Computed values

According to HSE06, the Ti-Li pair (Ti_{Al}–Li_{Al}) in wurtzite AlN (charge +1, spin 1, about C1 symmetry, nucleus: Al with 4 N at 1.87 to 1.90 Å, 3.18 Å from the atom with the most spin) (remark: the ground state is unsure; the isotropic part lacks core polarization) has a smallest-magnitude principal component of A(²⁷Al) of -12.4 MHz, a ²⁷Al principal hyperfine constant A_ii (middle in magnitude) of -13.9 MHz and an aluminum-27 A-tensor principal value with the largest magnitude of -14.2 MHz.